Simulation summary

Q: What does ωB97M-V//ωB97X-D3(BJ) give for gaseous WCl5(NMe3)⁻ (triplet, anion of: pentachloro(trimethylamine)tungsten) (remark: the singlet is spin-contaminated, so the true gap is probably about twice this)?
A: The electronic energy of the singlet relative to the triplet is 0.34 eV.

Task: estimate the transition-state theory with Eckart tunneling on r²SCAN-D4//ωB97X-D3(BJ) (ωB97X-V for some structures) result for the gas-phase silylation reaction WOF4 + SiHCl3 → WO(SiCl3)F3 + HF (remark: not checked against measurements).
Answer: log10 of the rate constant in cm³ molecule⁻¹ s⁻¹ (100 °C, high-pressure limit) -41.3, log10 of the rate constant in cm³ molecule⁻¹ s⁻¹ (200 °C, high-pressure limit) -35.7, log10 of the rate constant in cm³ molecule⁻¹ s⁻¹ (300 °C, high-pressure limit) -32.0 and log10 of the rate constant in cm³ molecule⁻¹ s⁻¹ (400 °C, high-pressure limit) -29.4

Q: What does hybrid DFT (HSE06) give for F_ad on free-standing 1L 2H-WS2 at ε_biax = −2% (remark: such sites, shapes and spins missed their lab check)?
A: The net spin moment (charge +1) is 0.0 μB, the distance from the F atom to its nearest neighbour, S (charge +1) is 1.58 Å, the height of the F atom above the sheet's outer atomic plane (charge +1) is 1.41 Å, the Bader charge of the F atom (charge +1) is -0.67 e, the net spin moment (charge 0) is 1 μB and the distance from the F atom to its nearest neighbour, S (charge 0) is 1.87 Å.

Task: estimate the ωB97M-V//ωB97X-D3(BJ) result for the gas-phase dissociative ionization e⁻ + MgCp(tBu) → MgCp⁺ + tBu + 2 e⁻ (remark: not checked against measurements).
Answer: thermochemical threshold energy at 0 K 8.63 eV

Q: What does optB88-vdW//rev-vdW-DF2 give for the reaction 11/5 Ti5Si3(s) + SiH2I2(g) → 19/10 Ti5Si4(s) + TiH2(s) + 1/2 TiI4(g) (remark: this method missed its lab check, putting depositions too far uphill)?
A: The electronic reaction energy is -2.75 eV, the reaction free energy with each gas at 1 bar (200 °C) is -2.13 eV, the reaction free energy with each gas at 1 bar (300 °C) is -2.01 eV and the reaction free energy with each gas at 1 bar (400 °C) is -1.89 eV.

Task: estimate the DD-PBE0 on HSE06 geometries result for the complex formed by a Zn substitutional on Ga and a missing Ga atom (Zn_Ga–V_Ga) in gallium nitride GaN (charge -1, spin 3/2, about C1 symmetry, nucleus: Ga with 4 N at 1.93 to 1.95 Å, 5.16 Å from the atom with the most spin) (remark: the isotropic part lacks core polarization).
Answer: isotropic ⁶⁹Ga hyperfine coupling a -31.9 MHz and axial ⁶⁹Ga hyperfine coupling b (A∥ = a + 2b) 1.04 MHz

Task: estimate the DFT (r2SCAN) result for the complex formed by a Zr substitutional on La and the H interstitial (Zr_La–H_i) in hexagonal La2O3 in P-3m1 (ground-state configuration in each charge state) (remark: not checked against measurements).
Answer: lowest principal value of the elastic dipole (positive if it expands the crystal) (charge 0) -3.8 eV, middle principal value of the elastic dipole (positive if it expands the crystal) (charge 0) -1.3 eV and highest principal value of the elastic dipole (positive if it expands the crystal) (charge 0) 3.2 eV

Task: estimate the DFT (r2SCAN) result for a freestanding nanowire (growth direction [010], diameter 2.04 nm) of nickel silicide NiSi in Pnma (wire stoichiometry Ni46Si46, 92 atoms in the 1D unit cell).
Answer: density of states at the Fermi level 0.402 states/(eV atom)

Task: estimate the DFT (r2SCAN) result for an O atom (of a hydroxyl; neighbours Ga at 1.96 Å (which has 6 O), In at 2.14 Å (5 O); H at 0.981 Å; 0.98 Å from the defect) at an O vacancy holding two H (charge +2; as one H on metal and a hydroxyl; the missing O was bonded to 2 In and 1 Ga; nearest metals Ga at 1.7 Å, In at 2.3 Å, In at 2.9 Å, In at 3.3 Å and Zn at 3.4 Å) in amorphous In-Ga-Zn-O (In:Ga:Zn = 3:1:1) (remark: such values missed their lab check; a learned potential made the glass; includes a lasting rearrangement of the glass).
Answer: quadrupole coupling C_Q of ¹⁷O 6.42 MHz and field-gradient asymmetry η 0.68

Q: What does rev-vdW-DF2 give for cyclo[CH2CH2CH2CH2CH2] adsorbed on Al-terminated D023-ZrAl3(110) (remark: this method missed its lab check)?
A: The adsorption energy (negative if bound) is -0.40 eV and the formation energy (against CH4(g) and H2(g)) is 3.06 eV.

Q: What does r²SCAN with HSE06 band edges give for an Ag substitutional on Zr (Ag_Zr) in hafnium zirconium oxide HfZrO4 in P-1 (chemically ordered alloy) (remark: a further charge may be stable)?
A: The highest stable charge is 1 e and the lowest stable charge is -3 e.

Q: What does DFT (r2SCAN) give for an ordered alloy with Fe substituting for 1 of 8 Ti atoms in titanium nitride TiN in Fm-3m (neutral Ti7FeN8 cell of symmetry Fm-3m, in tension along [100], other stresses relaxed) (remark: not checked against measurements; earlier instabilities weren't tested; the pure host has one before its peak)?
A: The ideal tensile strength (first peak of the true stress) is 32.3 GPa, the engineering tensile strain at the peak stress is 15 % and the change in the ideal tensile strength from the pure host's is -5.1 %.